Simulation summary

[ωB97M-V//r²SCAN+rVV10] hexafluoroacetylacetone (enol) adsorbed on fluorinated wurtzite ZnO(10-10), with 11.9 F per nm², coverage 0.75 × 10¹⁴ cm⁻², molecular state (remark: not checked against measurements; the surface is metastable, as it has a lower form; at best metastable, as a reacted form is lower in r2SCAN+rVV10; a bond of the surface opens): adsorption energy, negative when adsorption is favourable = -0.95 eV
[r²SCAN on r²SCAN+rVV10 geometries] Ir(111) with one fcc-bound O atom per four top-layer Ir atoms (2×2 periodicity), Cl atom (bonded to Al, and to Ir of the surface) of intact adsorbed AlCl3, adsorption density 0.98 nm⁻²: ground-state q_Bader(Cl) = -0.61 e, Bader charge on Cl in the core-hole state, including the charge of the hole = -0.04 e, number of electrons gained by the adsorbate on core-hole formation from Bader analysis, which overestimates the charge transfer = 0.41
[RPBE//rev-vdW-DF2] SiH2Cl2* dissociation to SiH2Cl* + Cl* at the (111) surface of nickel (remark: it probably has a faster way to split; only an estimate, as no saddle converged; a reactant or product has no intact minimum): E_TS − E(gas-phase reactant) = 0.59 eV
[rev-vdW-DF2] interstitial silicon within the layer of free-standing single-layer 2H-MoSe2: favoured charge state q for E_F in the middle of the gap = 0.00 e
[transition-state theory on rev-vdW-DF2//r²SCAN+rVV10] bare Cu(111) slab, reaction RuO4 → RuO3* + O* at a full inhibitor layer of butylphosphonic acid (bound by BuPO3H2 → PC4H10O3* + ½ H2; 5.4 per nm²), less one molecule per cell,, at a gas pressure of 10 Pa, in a 1.48 nm² simulation cell (remark: not checked against measurements; from a constrained structure, not a true saddle; the adsorbed precursor is ionized, so this holds only at about one per cell; the inhibitors move aside, over an unknown barrier; the product can fall back, so it assumes a further step that takes 1 s; the reference layer relaxed to a lower form; the top may be a constrained point on the way into the layer; with estimated vibrations): log10 of the net rate per site in s⁻¹ at 150 °C, ignoring competing reactions = -6.7, log10 of the net rate per site in s⁻¹ at 250 °C, ignoring competing reactions = -7.8, log10 of the net rate per site in s⁻¹ at 350 °C, ignoring competing reactions = -8.5
[transition-state theory on r²SCAN+rVV10] clean silicon (001) surface with a 2×1 reconstruction, reaction Si2Cl6(g) → Si2Cl5* + Cl* (dissociative adsorption; the two halves go to the two atoms of one dimer) at whichever two nearby dimer atoms give the lowest path (bare Si and bare Si), A = 2.36 nm² per surface cell (remark: this method missed its lab check on barriers; a lower path may exist): base-10 logarithm of the per-site rate (s⁻¹, per free site) of barrier crossing from the gas at 1 Torr and 400 °C = 1.4, base-10 logarithm of the per-site rate (s⁻¹, per free site) of barrier crossing from the gas at 1 Torr and 600 °C = 1.2, base-10 logarithm of the per-site rate (s⁻¹, per free site) of barrier crossing from the gas at 1 Torr and 800 °C = 1.1, base-10 logarithm of the per-site rate (s⁻¹, per free site) of barrier crossing from the gas at 1 Torr and 1000 °C = 1.1, lg(k/s⁻¹), adsorbed state → TS, at 400 °C = 9.6, lg(k/s⁻¹), adsorbed state → TS, at 600 °C = 10.2
[r2SCAN] bixbyite In2O3 (Ia-3), Cr on In's site, on the In site with 6 O neighbours at a mean 2.19 Å, net spin 1 μB at charge +2 and 2 μB at charge +1 (remark: the host also self-traps holes; such energies were too low in their lab check): vertical photoionization energy for hole emission from charge state +2 = 1.38 eV
[HSE06 on r²SCAN+rVV10 geometries] t-phase ZrO2 (P42/nmc) with 12.5% Gd (cation-site basis) and 3.12% compensating O vacancies (O-site basis), zero pressure, one Zr28Gd4O62 SQS (remark: not checked against measurements; a more distorted form of the stress-free polar phase is lower; 4f levels left out): energy of the highest filled state with respect to the polar Pca2_1 phase's, with the anions as the alignment reference = -0.05 eV, conduction band minimum relative to that of the polar Pca21 phase (aligned at the anions) = 0.51 eV
[r2SCAN] beta-gallium oxide (C2/m), C_O–C_O pair, charge -1, at a 3-fold site of O, Ci but nearly C2h symmetry, atom: the other of the defect's two C, with 1 C and 3 Ga as neighbours: highest single-atom vibrational wavenumber with all other atoms frozen = 858 cm⁻¹, second-highest vibrational wavenumber from the single-atom partial Hessian (all other atoms frozen) = 729 cm⁻¹, Einstein wavenumber along the softest principal axis (all other atoms fixed) = 620 cm⁻¹
[DD-r²SCAN] alpha-quartz SiO2 (P3221), Te on O's site, net spin 2 μB at charge +2 and 1 μB at charge +1, in a metastable form at charge +2 (remark: such values missed their lab check): E_rel (q = +2, from the q = +1 geometry) = 2.57 eV, E_rel (q = +1, from the q = +2 geometry) = 1.61 eV
[r²SCAN+rVV10] amorphous Si3N4 surface with 4.3 NH2 nm⁻² and 4.3 NH nm⁻², bis(ethylbenzene)molybdenum adsorbed on a full inhibitor layer of acetylacetone (enol) (bound by Hacac + NH2* → C5H7O2* + NH3; 3.4 per nm²), A = 1.16 nm² per cell (remark: one patch of a glass that a learned potential made; the slab has a lower form): minimum interatomic distance between H of the adsorbed molecule and O of the inhibitor layer = 2.27 Å, precursor Mo height above the top non-hydrogen atom of the undisturbed layer = 2.4 Å, net molecular charge in the adsorbed state (Bader partitioning) = 0.03 e
[scalar-relativistic r²SCAN] free pair of neutral calcium and cobalt atoms, lowest electronic state found, interaction energy divided by the bare nuclear Coulomb repulsion (remark: not checked against measurements): screening function φ(0.5 Å) = 0.0655, screening function φ(0.6 Å) = 0.0412, screening function φ(0.7 Å) = 0.0258
[transition-state theory on ωB97M-V//r²SCAN+rVV10] clean GaN(10-10) surface, reaction AlCl3(g) → AlCl2* + Cl* (dissociative adsorption; AlCl2 goes to the N atom and Cl to the Ga atom) at two top atoms that surface each other across a trough (bare Ga and bare N), A = 1.32 nm² per surface cell (remark: r2SCAN+rVV10 missed its lab check on barriers): lg(k/s⁻¹), adsorbed state → TS, at 700 °C = 10.9, lg(k/s⁻¹), adsorbed state → TS, at 900 °C = 11.1, lg(k/s⁻¹), adsorbed state → TS, at 1100 °C = 11.3
[r2SCAN] hafnium-doped wurtzite AlN (12.5% of the cation sites) with 4.17% compensating cation vacancies, zero pressure, one Al40Hf6N48 SQS (remark: not checked against measurements): a = 3.183 Å, c-axis lattice constant = 4.968 Å
[r²SCAN+rVV10//PBE0-D3(BJ)] gas-phase reaction SiF2(CH3)2 → SiF(CH2)(CH3) + HF (remark: the same calculation in ωB97M-V missed its lab check on main-group barriers; the saddle lies below the separated products): ΔH‡ at 298 K for one step = 363.2 kJ/mol
[CCSD(T)//PBE0-D3(BJ)] gas-phase reaction [Hf(OH)4]2 → 2 Hf(OH)4 (remark: not checked against measurements): enthalpy change of dissociation at 298 K = 154.3 kJ/mol
[HSE06+rVV10 on r²SCAN+rVV10 geometries] single Na atom on a pristine 2D InSe sheet, one monolayer thick and freestanding, relaxed adsorbed position, 64 atoms per periodic cell of the sheet (remark: the spin state depends on the k-mesh): highest occupied level relative to vacuum on the atom side = -3.68 eV, LUMO level, with the atom-side vacuum level as zero = -3.54 eV
[PBEsol] MnP-type NiSi (110) twin boundary with W in place of Si, areal solute density 1.47 atoms/nm² (remark: not checked against measurements): ΔE_seg, most stable site, referenced to the like site in bulk NiSi (negative for binding) = -1.33 eV
[r²SCAN+rVV10] bare Ru(0001) slab, reaction [C5H7O2]* + Ru(cymene)(chd) → [C5H7O2]Ru(cymene)* + chd (Ru(cymene)(chd) = (1,3-cyclohexadiene)(p-cymene)ruthenium) at a full inhibitor layer of acetylacetone (enol) (bound by Hacac → C5H7O2* + ½ H2; 2.5 per nm²), less one molecule per cell,, A = 1.57 nm² per cell (remark: not checked against measurements; from a constrained structure, not a true saddle; the true top may be higher): apparent barrier (transition state vs. separated reactants) = 0.21 eV, energy barrier with respect to the adsorbed state = 1.26 eV
[RPBE-D3//r²SCAN+rVV10] O3(ads) on bare monoclinic-phase HfO2(001), coverage 0.95 per nm², reacted: split into O2 (on Hf) and O (on Hf and O), 1 O-O bond opened (remark: the surface is metastable, as it has a lower form; other products may be lower): reaction energy for chemisorption from the gas, with reaction at the surface (negative = exothermic) = -1.02 eV
[ωB97M-V//ωB97X-D3(BJ)] gaseous SnCl3(NHtBu), name: (tert-butylamido)trichlorotin (remark: not checked against measurements; the ion is at best metastable): IP_ad = 8.63 eV
[scalar-relativistic r²SCAN] free pair of neutral silicon and iodine atoms, lowest of the calculated electronic states: highest occupied one-electron energy level at an internuclear separation of 1.2 Å = -2.75 eV, highest occupied one-electron energy level at an internuclear separation of 1.3 Å = -2.79 eV, highest occupied one-electron energy level at an internuclear separation of 1.4 Å = -2.86 eV, highest occupied one-electron energy level at an internuclear separation of 1.5 Å = -2.97 eV, highest occupied one-electron energy level at an internuclear separation of 1.6 Å = -3.10 eV, highest occupied one-electron energy level at an internuclear separation of 1.8 Å = -3.42 eV
[transition-state theory with Eckart tunneling on PW6B95-D3(BJ)//ωB97X-D3(BJ)] gas-phase reaction HfI4 + cyclo[OSiH2OSiH2OSiH2OSiH2] → Hf(OSiH2OSiH2OSiH2OSiH2I)I3, second reactant: a molecular model of a siloxane ring of four Si; surface modeled: silica (remark: not checked against measurements; another of the model's groups binds in the highest saddle, which may lie too low): log10 of the high-pressure-limit rate constant (cm³ molecule⁻¹ s⁻¹) at 100 °C = -19.3, log10 of the high-pressure-limit rate constant (cm³ molecule⁻¹ s⁻¹) at 200 °C = -18.6, log10 of the high-pressure-limit rate constant (cm³ molecule⁻¹ s⁻¹) at 300 °C = -18.1, log10 of the high-pressure-limit rate constant (cm³ molecule⁻¹ s⁻¹) at 400 °C = -17.7
[r2SCAN] amorphous InGaZnO4 (cooled at 3 K/ps), O atom (bonded to 3 In and 1 Ga at 1.95 to 2.26 Å), defect-free, quenched sample 7 (remark: such values missed their lab check; a learned potential made the glass): C_Q(¹⁷O) = 2.43 MHz, EFG asymmetry parameter η = 0.63
[PBEsol] orthorhombic Rh2Si (Pnma), antisite mixing between the sublattices, long-range atomic order 0.74, ordered limit 1, random limit 0 (remark: the perfect host distorts too): g(E_F), electronic density of states per atom at the Fermi level = 0.76 states/(eV atom), total energy per atom referenced to the perfect lattice = 0.189 eV per atom
[r²SCAN-D4/SMD//B3LYP-D4 with no outer waters] substitution step from [Sb(OH)3] + C5H8O2 to [Sb(C5H7O2)(OH)2] + H2O in water, ligand, in any protonation state: acetylacetonate (remark: not checked against measurements, and ωB97M-V/SMD's mean absolute error on binding constants is 8.1 log units): log_10 K (25 °C) = -0.8
[r²SCAN+rVV10] unsupported 2-cation-layer ZrO2 (100) slab cleaved from the cubic Fm-3m phase, bare surfaces, constrained to its original symmetry (remark: not checked against measurements; keeps its phase only while its symmetry is held): average Bader charge on the cations of cation plane 1, counting inwards from the surface (mean of the two sides) = 2.60 e
[rev-vdW-DF2] Al(CH3)(ads) → Al(ads) + CH3(ads) on Rh(111) (remark: this method missed its lab check): E_TS − E_IS, with the adsorbed reactant as initial state = 0.97 eV
[LAK on r²SCAN geometries] amorphous oxide with a metal composition of In:Ga:Zn = 2:1:1, O atom (bonded to 3 In; 3.13 Å from the defect) at an O vacancy holding one H (charge +1; as H on metal; the missing O was bonded to 1 In and 2 Ga; nearest metals In at 1.9 Å, Ga at 2.4 Å, Ga at 2.7 Å, Zn at 3.2 Å and Zn at 3.3 Å) (remark: such values missed their lab check; a learned potential made the glass): C_Q(¹⁷O) = -4.55 MHz
[PBEsol at r²SCAN's lattice] cubic yttrium oxide (Ia-3), Al_Y–H_i pair, charge +1, C1 symmetry, local vibrational mode: the 2nd highest of 6, a bend or wag of H across its bond to O (remark: the structure may be metastable in r2SCAN): harmonic wavenumber = 1032 cm⁻¹
[transition-state theory on PBE0-D3(BJ)] the gas-phase reaction TiCl4 + HF → TiFCl3 + HCl (remark: not checked against measurements; the barrier from the reactants' complex may be much higher): log10 k_eff (s⁻¹) per molecule at 100 Pa co-reactant pressure and 200 °C = 0.0, log10 k_eff (s⁻¹) per molecule at 100 Pa co-reactant pressure and 300 °C = 0.6, log10 k_eff (s⁻¹) per molecule at 100 Pa co-reactant pressure and 400 °C = 1.1
[binary-encounter-Bethe (BEB) theory on Hartree-Fock orbitals with an ωB97M-V threshold] gaseous GeMe3(NHtBu), name: (tert-butylamino)trimethylgermane (remark: not checked against measurements): total electron impact ionisation cross-section at 10 eV = 0.360 Å², total electron impact ionisation cross-section at 12 eV = 0.881 Å², total electron impact ionisation cross-section at 15 eV = 2.74 Å², total electron impact ionisation cross-section at 20 eV = 8.39 Å², total electron impact ionisation cross-section at 30 eV = 16.7 Å², total electron impact ionisation cross-section at 50 eV = 23.6 Å²